DFT-HSE06 gives a silicon–vacancy defect pair (Si_{Sb}–V_{Sb}) in zincblende gallium antimonide in F-43m, #216 (in its lowest form at each charge) (remark: a charge isn't stable at this strain; not checked against measurements) a formation energy change ΔE_form at the VBM for defect charge +2 and a -1.5% hydrostatic change in cell volume of 72 meV, a formation energy shift for q = +2 at E_F = E_V under -2% in-plane biaxial strain on (001), energetically preferred orientation of 228 meV and a strain-induced shift in formation energy for the lowest-energy defect orientation, uniaxial stress along [110], -1% strain, q = +2, E_F = E_VBM of 142 meV. DFT-HSE06 predicts that Al on Si's site next to interstitial Li in α-quartz SiO2 in P3221 (in its lowest form at each charge) (remark: the supercell may bias an open shell's anisotropy; not checked against measurements) has a formation energy change ΔE_form at the VBM for defect charge +1 and a -1.5% hydrostatic change in cell volume of 40 meV, a formation energy change ΔE_form at the VBM for defect charge +1 and a +1.5% hydrostatic change in cell volume of -34 meV, a formation enthalpy change of the defect in charge state +1 with -2% equibiaxial strain in the (001) plane, Fermi energy at the valence-band edge of 128 meV, a formation enthalpy change of the defect in charge state +1 with +2% equibiaxial strain in the (001) plane, Fermi energy at the valence-band edge of -112 meV, a strain-induced shift in formation energy for the lowest-energy defect orientation, uniaxial stress along [100], -1% strain, q = +1, E_F = E_VBM of 12 meV and a strain-induced shift in formation energy for the lowest-energy defect orientation, uniaxial stress along [100], +1% strain, q = +1, E_F = E_VBM of -32 meV.